Relaxed structures from a DFT study of H2O adsorbed on Rh(111) precovered with 1.9 acac per nm²

They can include metastable forms and reference structures, such as a clean host or a free molecule. Learned potentials proposed many of the starting structures, and made any amorphous part.

A slab (C15H23O7Rh100), relaxed in rev-vdW-DF2 with the first 50 atoms held:
145
Lattice="13.4753 0 0 -6.7377 11.67 0 0 0 25" pbc="T T F"
Rh 0 1.556 6
Rh 2.695 1.556 6
Rh 5.39 1.556 6
Rh 8.085 1.556 6
Rh 10.78 1.556 6
Rh -1.347 3.89 6
Rh 1.348 3.89 6
Rh 4.043 3.89 6
Rh 6.738 3.89 6
Rh 9.433 3.89 6
Rh -2.695 6.224 6
Rh 0 6.224 6
Rh 2.695 6.224 6
Rh 5.39 6.224 6
Rh 8.085 6.224 6
Rh -4.043 8.558 6
Rh -1.347 8.558 6
Rh 1.348 8.558 6
Rh 4.043 8.558 6
Rh 6.738 8.558 6
Rh -5.39 10.892 6
Rh -2.695 10.892 6
Rh 0 10.892 6
Rh 2.695 10.892 6
Rh 5.39 10.892 6
Rh 1.348 0.778 8.2
Rh 4.043 0.778 8.2
Rh 6.738 0.778 8.2
Rh 9.433 0.778 8.2
Rh 12.128 0.778 8.2
Rh 0 3.112 8.2
Rh 2.695 3.112 8.2
Rh 5.39 3.112 8.2
Rh 8.085 3.112 8.2
Rh 10.78 3.112 8.2
Rh -1.347 5.446 8.2
Rh 1.348 5.446 8.2
Rh 4.043 5.446 8.2
Rh 6.738 5.446 8.2
Rh 9.433 5.446 8.2
Rh -2.695 7.78 8.2
Rh 0 7.78 8.2
Rh 2.695 7.78 8.2
Rh 5.39 7.78 8.2
Rh 8.085 7.78 8.2
Rh -4.043 10.114 8.2
Rh -1.347 10.114 8.2
Rh 1.348 10.114 8.2
Rh 4.043 10.114 8.2
Rh 6.738 10.114 8.2
Rh -4.038 7.003 10.349
Rh 4.043 6.995 10.349
Rh -2.684 9.334 10.348
Rh 2.7 9.333 10.349
Rh 4.041 11.668 10.35
Rh 5.387 0.011 10.359
Rh 8.086 0.016 10.361
Rh -1.347 2.332 10.351
Rh 1.338 2.325 10.422
Rh 4.046 2.317 10.384
Rh 6.752 2.338 10.371
Rh 9.444 2.328 10.428
Rh 2.69 4.648 10.354
Rh 0.005 4.669 10.368
Rh 5.406 4.659 10.36
Rh 8.093 4.661 10.364
Rh 10.77 4.661 10.373
Rh -1.319 6.982 10.386
Rh 1.353 6.991 10.358
Rh 6.741 7.017 10.376
Rh 0.024 9.329 10.387
Rh 5.382 9.309 10.405
Rh 8.077 9.342 10.37
Rh -4.069 11.666 10.411
Rh 6.735 11.662 10.353
Rh -0.026 1.613 12.543
Rh -1.363 3.929 12.497
Rh 4.065 3.921 12.489
Rh -2.686 6.247 12.519
Rh 2.724 6.215 12.546
Rh 5.39 6.227 12.502
Rh 8.103 6.256 12.506
Rh -4.013 8.55 12.504
Rh -1.342 8.556 12.52
Rh -2.696 10.862 12.509
Rh -0.021 10.888 12.518
Rh 2.673 10.94 12.501
Rh 5.363 10.889 12.534
Rh 2.696 1.546 12.583
Rh 5.374 1.528 12.555
Rh 10.797 1.554 12.594
Rh 1.373 3.903 12.558
Rh 6.745 3.942 12.613
Rh 9.453 3.906 12.588
Rh 1.344 8.627 12.557
Rh 3.999 8.569 12.586
Rh 6.717 8.55 12.6
Rh 8.034 1.556 12.666
Rh 0.027 6.221 12.733
Rh -5.407 10.878 12.704
O 12.243 1.236 14.274
O 2.531 8.258 14.274
O 5.838 1.344 14.533
C 2.378 6.895 14.5
C 5.714 11.548 14.493
C 7.071 1.923 14.617
O 1.289 4.145 14.615
O 6.979 8.841 14.615
C -6.306 11.25 14.649
C 6.94 3.417 14.679
O 9.267 3.995 14.679
C 0.937 6.528 14.682
O 2.912 1.796 14.821
C 0.485 5.177 14.84
C 7.703 9.93 14.818
H 3.89 1.863 14.946
C 8.042 4.303 14.941
H 2.511 2.682 14.996
H 1.022 0.395 15.087
H 5.989 3.735 15.132
H -1.292 3.988 15.164
H 4.399 6.682 15.223
H 0.322 7.307 15.154
H -3.909 8.903 15.187
H 3.708 11.142 15.188
H 8.405 6.408 15.258
H 8.02 0.155 15.421
C 3.382 6.367 15.505
C 4.748 10.94 15.486
C 7.986 1.237 15.616
H 9 1.655 15.586
C -0.779 4.863 15.597
H 3.339 5.272 15.562
H -1.474 5.713 15.62
C -4.503 9.73 15.61
H 4.895 9.855 15.554
H -3.888 10.639 15.638
C 7.809 5.588 15.691
H 6.752 5.882 15.709
H 3.152 6.787 16.503
H 4.92 11.395 16.48
H 7.569 1.389 16.631
H -0.502 4.593 16.633
H -4.78 9.45 16.643
H 8.159 5.438 16.728

A slab (C15H23O7Rh100), relaxed in rev-vdW-DF2 with the first 50 atoms held:
145
Lattice="13.4753 0 0 -6.7377 11.67 0 0 0 25" pbc="T T F"
Rh 0 1.556 6
Rh 2.695 1.556 6
Rh 5.39 1.556 6
Rh 8.085 1.556 6
Rh 10.78 1.556 6
Rh -1.347 3.89 6
Rh 1.348 3.89 6
Rh 4.043 3.89 6
Rh 6.738 3.89 6
Rh 9.433 3.89 6
Rh -2.695 6.224 6
Rh 0 6.224 6
Rh 2.695 6.224 6
Rh 5.39 6.224 6
Rh 8.085 6.224 6
Rh -4.043 8.558 6
Rh -1.347 8.558 6
Rh 1.348 8.558 6
Rh 4.043 8.558 6
Rh 6.738 8.558 6
Rh -5.39 10.892 6
Rh -2.695 10.892 6
Rh 0 10.892 6
Rh 2.695 10.892 6
Rh 5.39 10.892 6
Rh 1.348 0.778 8.2
Rh 4.043 0.778 8.2
Rh 6.738 0.778 8.2
Rh 9.433 0.778 8.2
Rh 12.128 0.778 8.2
Rh 0 3.112 8.2
Rh 2.695 3.112 8.2
Rh 5.39 3.112 8.2
Rh 8.085 3.112 8.2
Rh 10.78 3.112 8.2
Rh -1.347 5.446 8.2
Rh 1.348 5.446 8.2
Rh 4.043 5.446 8.2
Rh 6.738 5.446 8.2
Rh 9.433 5.446 8.2
Rh -2.695 7.78 8.2
Rh 0 7.78 8.2
Rh 2.695 7.78 8.2
Rh 5.39 7.78 8.2
Rh 8.085 7.78 8.2
Rh -4.043 10.114 8.2
Rh -1.347 10.114 8.2
Rh 1.348 10.114 8.2
Rh 4.043 10.114 8.2
Rh 6.738 10.114 8.2
Rh 1.356 2.333 10.346
Rh 0.008 4.671 10.348
Rh 8.082 4.663 10.342
Rh 6.733 6.999 10.345
Rh -0.002 9.338 10.343
Rh 2.696 9.344 10.348
Rh 5.39 9.336 10.34
Rh -6.731 11.667 10.349
Rh 8.084 0.007 10.357
Rh 10.783 0.022 10.363
Rh -1.331 2.312 10.428
Rh 4.04 2.341 10.43
Rh 6.747 2.332 10.427
Rh 9.435 2.323 10.372
Rh -2.695 4.67 10.369
Rh 2.708 4.672 10.375
Rh 5.385 4.66 10.36
Rh -1.363 6.998 10.366
Rh 1.359 7.028 10.425
Rh 4.024 6.993 10.361
Rh 9.407 6.996 10.431
Rh -5.374 9.325 10.358
Rh -2.704 9.341 10.372
Rh -4.032 11.668 10.359
Rh -1.352 11.665 10.427
Rh 5.388 1.554 12.535
Rh -1.333 3.908 12.52
Rh 1.325 3.922 12.501
Rh 6.795 3.861 12.548
Rh 9.462 3.885 12.492
Rh -0.016 6.223 12.519
Rh 5.389 6.262 12.54
Rh -1.357 8.535 12.487
Rh 4.065 8.564 12.5
Rh 6.721 8.578 12.499
Rh -5.419 10.872 12.54
Rh -0.052 10.855 12.547
Rh 2.727 10.877 12.535
Rh 5.384 10.869 12.499
Rh 10.812 1.537 12.592
Rh 0.036 1.561 12.603
Rh 2.692 1.619 12.55
Rh -2.687 6.208 12.602
Rh 8.049 6.186 12.585
Rh 2.697 6.259 12.589
Rh -4.081 8.561 12.57
Rh 1.332 8.586 12.597
Rh 8.104 1.523 12.731
Rh 4.059 3.922 12.726
Rh -2.729 10.884 12.745
O 1.449 1.233 14.258
O 7.085 5.134 14.274
O 0.902 9.968 14.253
C 5.807 5.649 14.49
C 1.986 10.809 14.485
C -5.097 11.543 14.491
O 10.47 1.548 14.618
O 2.853 5.964 14.614
O -3.852 8.833 14.636
C 8.272 0.554 14.662
C 4.805 4.549 14.663
C -3.643 11.239 14.675
O -2.885 6.394 14.812
C -3.107 9.925 14.845
C 9.18 1.647 14.857
C 3.402 4.792 14.856
H -3.233 7.345 14.889
H 9.825 5.827 15.034
H 3.672 0.382 15.138
H 7.286 0.66 15.138
H 5.202 3.641 15.139
H 6.527 7.553 15.213
H 3.252 9.219 15.21
H 6.369 11.234 15.217
H 1.555 3.752 15.264
H 9.188 3.754 15.261
H -1.248 8.891 15.261
C 5.795 6.78 15.497
C 2.964 10.243 15.492
C -6.074 10.975 15.498
H 4.796 7.23 15.562
H 7.502 9.884 15.563
H 3.861 10.874 15.557
C 8.77 2.831 15.693
C 2.57 3.848 15.682
C -1.871 9.703 15.672
H -1.254 10.606 15.741
H 3.018 2.85 15.756
H 7.681 2.939 15.768
H 6.074 6.383 16.492
H 2.479 10.204 16.486
H -5.866 11.415 16.492
H 9.202 2.707 16.701
H 2.471 4.281 16.693
H -2.187 9.402 16.688

A slab (C15H23O7Rh100), relaxed in rev-vdW-DF2 with the first 50 atoms held:
145
Lattice="13.4753 0 0 -6.7377 11.67 0 0 0 25" pbc="T T F"
Rh 0 1.556 6
Rh 2.695 1.556 6
Rh 5.39 1.556 6
Rh 8.085 1.556 6
Rh 10.78 1.556 6
Rh -1.347 3.89 6
Rh 1.348 3.89 6
Rh 4.043 3.89 6
Rh 6.738 3.89 6
Rh 9.433 3.89 6
Rh -2.695 6.224 6
Rh 0 6.224 6
Rh 2.695 6.224 6
Rh 5.39 6.224 6
Rh 8.085 6.224 6
Rh -4.043 8.558 6
Rh -1.347 8.558 6
Rh 1.348 8.558 6
Rh 4.043 8.558 6
Rh 6.738 8.558 6
Rh -5.39 10.892 6
Rh -2.695 10.892 6
Rh 0 10.892 6
Rh 2.695 10.892 6
Rh 5.39 10.892 6
Rh 1.348 0.778 8.2
Rh 4.043 0.778 8.2
Rh 6.738 0.778 8.2
Rh 9.433 0.778 8.2
Rh 12.128 0.778 8.2
Rh 0 3.112 8.2
Rh 2.695 3.112 8.2
Rh 5.39 3.112 8.2
Rh 8.085 3.112 8.2
Rh 10.78 3.112 8.2
Rh -1.347 5.446 8.2
Rh 1.348 5.446 8.2
Rh 4.043 5.446 8.2
Rh 6.738 5.446 8.2
Rh 9.433 5.446 8.2
Rh -2.695 7.78 8.2
Rh 0 7.78 8.2
Rh 2.695 7.78 8.2
Rh 5.39 7.78 8.2
Rh 8.085 7.78 8.2
Rh -4.043 10.114 8.2
Rh -1.347 10.114 8.2
Rh 1.348 10.114 8.2
Rh 4.043 10.114 8.2
Rh 6.738 10.114 8.2
Rh 1.347 2.332 10.344
Rh 10.774 4.662 10.35
Rh -1.346 7.01 10.337
Rh 9.429 7.004 10.348
Rh 2.693 -0.001 10.369
Rh 5.385 0.015 10.373
Rh 8.093 0.011 10.363
Rh 4.047 2.348 10.372
Rh 6.761 2.345 10.421
Rh 9.434 2.334 10.361
Rh 12.125 2.319 10.353
Rh -0.029 4.652 10.393
Rh 2.689 4.674 10.366
Rh 5.388 4.664 10.384
Rh 8.083 4.678 10.446
Rh 1.358 7.002 10.385
Rh 4.043 6.989 10.369
Rh 6.732 6.988 10.36
Rh -5.383 9.335 10.355
Rh 0.016 9.34 10.359
Rh 2.697 9.344 10.394
Rh 5.414 9.318 10.384
Rh -2.69 9.364 10.356
Rh -6.713 11.652 10.384
Rh 4.042 11.652 10.368
Rh 0.012 1.549 12.514
Rh 10.806 1.534 12.546
Rh 2.675 1.57 12.509
Rh 5.38 1.564 12.516
Rh 1.302 3.87 12.518
Rh -0.023 6.229 12.511
Rh -2.662 6.259 12.498
Rh -3.995 8.569 12.514
Rh -1.339 8.555 12.498
Rh 4.06 8.555 12.508
Rh -0.016 10.897 12.49
Rh 5.409 10.89 12.515
Rh -1.364 3.889 12.616
Rh 3.971 3.877 12.613
Rh 6.751 3.892 12.596
Rh 9.453 3.965 12.554
Rh 2.68 6.25 12.552
Rh 8.091 6.264 12.58
Rh 6.682 8.527 12.562
Rh 1.327 8.566 12.584
Rh -2.68 10.898 12.583
Rh 2.715 10.893 12.582
Rh 8.102 1.537 12.704
Rh 5.364 6.181 12.668
Rh -5.38 10.883 12.718
O 7.707 7.701 14.232
O 10.643 3.557 14.272
C 10.427 2.2 14.497
O 6.55 4.412 14.548
C -4.696 8.548 14.476
O -2.986 10.968 14.623
O 2.416 11.163 14.637
C 8.969 1.908 14.653
C 4.183 4.361 14.682
C 5.452 5.188 14.653
O 2.665 6.201 14.684
C -5.17 9.951 14.666
C 8.416 0.594 14.809
O 1.359 8.667 14.77
H 1.838 9.531 14.938
C -4.275 11.05 14.862
C 2.937 4.992 15.037
H 1.917 7.903 15.045
H 8.379 2.733 15.075
H 7.317 10.037 15.139
H -0.214 11.255 15.149
H 2.421 1.495 15.184
H -1.056 1.868 15.245
H 4.348 3.387 15.167
H -3.426 6.954 15.193
C 11.383 1.611 15.512
H 0.944 4.315 15.457
C -3.708 7.981 15.472
H -2.806 8.606 15.522
C 7.129 0.406 15.572
H 11.275 0.519 15.556
H 6.524 1.323 15.578
C 2.031 0.581 15.662
C 5.567 6.251 15.735
H 6.544 6.739 15.684
H 4.774 7.004 15.653
H 0.94 0.655 15.752
C 1.935 4.33 15.94
H 2.228 3.316 16.229
H 11.162 2.036 16.509
H -4.179 7.951 16.474
H 7.376 0.132 16.615
H 2.479 0.506 16.669
H 5.47 5.744 16.715
H 1.841 4.951 16.847

A slab (C15H23O7Rh100), relaxed in rev-vdW-DF2 with the first 50 atoms held:
145
Lattice="13.4753 0 0 -6.7377 11.67 0 0 0 25" pbc="T T F"
Rh 0 1.556 6
Rh 2.695 1.556 6
Rh 5.39 1.556 6
Rh 8.085 1.556 6
Rh 10.78 1.556 6
Rh -1.347 3.89 6
Rh 1.348 3.89 6
Rh 4.043 3.89 6
Rh 6.738 3.89 6
Rh 9.433 3.89 6
Rh -2.695 6.224 6
Rh 0 6.224 6
Rh 2.695 6.224 6
Rh 5.39 6.224 6
Rh 8.085 6.224 6
Rh -4.043 8.558 6
Rh -1.347 8.558 6
Rh 1.348 8.558 6
Rh 4.043 8.558 6
Rh 6.738 8.558 6
Rh -5.39 10.892 6
Rh -2.695 10.892 6
Rh 0 10.892 6
Rh 2.695 10.892 6
Rh 5.39 10.892 6
Rh 1.348 0.778 8.2
Rh 4.043 0.778 8.2
Rh 6.738 0.778 8.2
Rh 9.433 0.778 8.2
Rh 12.128 0.778 8.2
Rh 0 3.112 8.2
Rh 2.695 3.112 8.2
Rh 5.39 3.112 8.2
Rh 8.085 3.112 8.2
Rh 10.78 3.112 8.2
Rh -1.347 5.446 8.2
Rh 1.348 5.446 8.2
Rh 4.043 5.446 8.2
Rh 6.738 5.446 8.2
Rh 9.433 5.446 8.2
Rh -2.695 7.78 8.2
Rh 0 7.78 8.2
Rh 2.695 7.78 8.2
Rh 5.39 7.78 8.2
Rh 8.085 7.78 8.2
Rh -4.043 10.114 8.2
Rh -1.347 10.114 8.2
Rh 1.348 10.114 8.2
Rh 4.043 10.114 8.2
Rh 6.738 10.114 8.2
Rh 8.092 0 10.342
Rh 9.439 2.333 10.343
Rh -2.693 4.67 10.345
Rh 2.684 4.662 10.341
Rh -4.034 11.664 10.35
Rh 5.411 0.002 10.396
Rh 13.467 0.004 10.372
Rh 1.322 2.319 10.386
Rh 4.051 2.329 10.367
Rh 12.128 2.328 10.354
Rh 6.74 2.36 10.391
Rh -0.019 4.674 10.405
Rh 5.395 4.68 10.374
Rh 8.1 4.663 10.43
Rh -1.343 7.011 10.366
Rh 1.332 6.995 10.364
Rh 4.057 6.995 10.371
Rh 6.736 6.995 10.375
Rh 9.426 7 10.363
Rh -2.67 9.326 10.382
Rh 0.004 9.331 10.353
Rh 2.697 9.327 10.356
Rh 5.391 9.35 10.38
Rh 8.083 9.336 10.354
Rh 4.036 11.642 10.408
Rh 2.688 1.553 12.517
Rh 8.095 1.589 12.486
Rh 10.764 1.556 12.539
Rh 1.346 3.885 12.512
Rh 3.991 3.878 12.498
Rh -1.349 3.958 12.54
Rh 2.693 6.231 12.501
Rh -2.703 6.268 12.491
Rh -4.038 8.587 12.512
Rh 4.043 8.551 12.507
Rh 6.743 8.578 12.524
Rh -5.369 10.889 12.506
Rh -2.7 10.901 12.517
Rh 0.007 10.957 12.534
Rh 5.37 1.569 12.591
Rh 6.753 3.916 12.581
Rh 9.474 3.894 12.595
Rh 0.029 6.237 12.59
Rh 8.12 6.252 12.579
Rh 1.368 8.56 12.557
Rh 2.66 10.902 12.586
Rh 5.376 10.885 12.608
Rh -0.009 1.556 12.716
Rh 5.354 6.22 12.726
Rh -1.331 8.573 12.713
O 10.901 3.597 14.259
O 1.155 10.622 14.293
C 11.107 2.24 14.489
C 0.987 9.256 14.503
O 6.393 4.235 14.639
O -0.17 6.517 14.613
O 5.635 11.204 14.629
C -0.912 1.944 14.653
C 5.447 5.169 14.74
O 8.125 6.591 14.662
C -0.46 8.909 14.665
C 13.102 0.624 14.819
O 5.611 1.685 14.813
C 5.733 6.596 14.81
C -0.936 7.566 14.837
H 5.961 2.63 14.904
H 3.765 3.785 14.903
H 6.364 1.085 14.99
H -0.334 2.766 15.098
C 7.056 7.13 15.083
H -1.066 9.698 15.132
H 9.105 1.914 15.218
H -2.737 6.428 15.213
H 4.921 7.194 15.237
H 2.996 8.987 15.246
H -5.246 11.269 15.183
C 4.157 4.703 15.385
H 3.373 5.473 15.357
H 10.239 0.561 15.542
C 10.14 1.654 15.495
C 1.967 8.699 15.516
C 0.899 0.426 15.608
H 1.518 1.333 15.627
C -2.195 7.297 15.62
H 1.887 7.605 15.566
H -2.865 8.166 15.633
H 6.471 9.096 15.741
C 7.158 8.287 16.04
H 8.186 8.669 16.062
H 4.376 4.445 16.438
H 10.349 2.084 16.492
H 1.739 9.121 16.513
H 0.628 0.151 16.644
H -1.907 7.045 16.657
H 6.868 7.958 17.053

A slab (C15H21O6Rh100), relaxed in rev-vdW-DF2 with the first 50 atoms held:
142
Lattice="13.4753 0 0 -6.7377 11.67 0 0 0 25" pbc="T T F"
Rh 0 1.556 6
Rh 2.695 1.556 6
Rh 5.39 1.556 6
Rh 8.085 1.556 6
Rh 10.78 1.556 6
Rh -1.347 3.89 6
Rh 1.348 3.89 6
Rh 4.043 3.89 6
Rh 6.738 3.89 6
Rh 9.433 3.89 6
Rh -2.695 6.224 6
Rh 0 6.224 6
Rh 2.695 6.224 6
Rh 5.39 6.224 6
Rh 8.085 6.224 6
Rh -4.043 8.558 6
Rh -1.347 8.558 6
Rh 1.348 8.558 6
Rh 4.043 8.558 6
Rh 6.738 8.558 6
Rh -5.39 10.892 6
Rh -2.695 10.892 6
Rh 0 10.892 6
Rh 2.695 10.892 6
Rh 5.39 10.892 6
Rh 1.348 0.778 8.2
Rh 4.043 0.778 8.2
Rh 6.738 0.778 8.2
Rh 9.433 0.778 8.2
Rh 12.128 0.778 8.2
Rh 0 3.112 8.2
Rh 2.695 3.112 8.2
Rh 5.39 3.112 8.2
Rh 8.085 3.112 8.2
Rh 10.78 3.112 8.2
Rh -1.347 5.446 8.2
Rh 1.348 5.446 8.2
Rh 4.043 5.446 8.2
Rh 6.738 5.446 8.2
Rh 9.433 5.446 8.2
Rh -2.695 7.78 8.2
Rh 0 7.78 8.2
Rh 2.695 7.78 8.2
Rh 5.39 7.78 8.2
Rh 8.085 7.78 8.2
Rh -4.043 10.114 8.2
Rh -1.347 10.114 8.2
Rh 1.348 10.114 8.2
Rh 4.043 10.114 8.2
Rh 6.738 10.114 8.2
Rh 1.357 2.332 10.346
Rh 0.009 4.67 10.349
Rh 8.082 4.662 10.346
Rh 10.781 4.66 10.348
Rh -1.353 7.006 10.347
Rh 6.733 6.997 10.349
Rh -0.001 9.342 10.347
Rh 5.392 9.335 10.342
Rh -6.731 11.666 10.349
Rh 8.084 0.007 10.357
Rh 10.783 0.022 10.364
Rh -1.33 2.309 10.428
Rh 4.04 2.342 10.427
Rh 6.746 2.332 10.426
Rh 9.434 2.322 10.376
Rh 2.707 4.673 10.375
Rh 5.386 4.661 10.359
Rh 1.36 7.03 10.427
Rh 4.024 6.994 10.361
Rh 9.402 7 10.427
Rh -5.371 9.324 10.362
Rh -2.704 9.341 10.378
Rh 2.696 9.344 10.35
Rh -4.032 11.668 10.358
Rh -1.352 11.665 10.427
Rh 2.693 1.619 12.548
Rh 5.389 1.555 12.534
Rh -1.337 3.917 12.523
Rh 1.322 3.924 12.502
Rh 6.793 3.864 12.543
Rh 9.472 3.897 12.501
Rh -2.68 6.204 12.522
Rh -0.027 6.222 12.524
Rh 5.388 6.262 12.541
Rh -1.366 8.519 12.499
Rh 4.064 8.564 12.501
Rh 6.724 8.576 12.504
Rh -5.419 10.872 12.54
Rh -0.055 10.857 12.549
Rh 2.726 10.878 12.538
Rh 5.384 10.87 12.501
Rh 10.813 1.54 12.591
Rh 0.037 1.562 12.602
Rh 8.067 6.188 12.601
Rh 2.696 6.261 12.589
Rh -4.077 8.539 12.597
Rh 1.325 8.587 12.6
Rh 8.104 1.527 12.723
Rh 4.057 3.923 12.719
Rh -2.73 10.888 12.719
O 1.47 1.233 14.259
O 7.066 5.112 14.261
O 0.894 9.989 14.257
C 5.799 5.636 14.491
C 1.98 10.825 14.49
C -5.085 11.544 14.491
O 10.481 1.546 14.617
O 2.85 5.977 14.618
O -3.896 8.823 14.621
C 8.277 0.576 14.663
C 4.786 4.546 14.663
C -3.633 11.217 14.665
C 9.194 1.662 14.86
C 3.388 4.804 14.865
C -3.151 9.88 14.863
H 3.696 0.344 15.138
H 7.291 0.69 15.137
H 5.178 3.635 15.138
H 6.56 7.522 15.217
H 3.234 9.224 15.216
H 6.377 11.254 15.214
H 1.53 3.784 15.27
H 9.226 3.782 15.258
H -1.325 8.797 15.259
C 5.807 6.768 15.497
C 2.956 10.253 15.496
C -6.069 10.983 15.496
H 4.818 7.24 15.556
H 7.496 9.891 15.556
H 3.858 10.875 15.556
C 8.795 2.86 15.68
C 2.548 3.864 15.686
C -1.914 9.627 15.682
H 2.984 2.861 15.752
H 7.707 2.976 15.75
H -1.273 10.514 15.756
H 6.073 6.366 16.493
H 2.474 10.222 16.492
H -5.857 11.416 16.492
H 9.217 2.733 16.692
H 2.456 4.292 16.7
H -2.234 9.322 16.693
